crystal  symmetry  functional  ε_inf  lab value
rutile MgF2  P4_2/mnm  revPBE+D3  1.99  electronic permittivity 1.9 (rutile)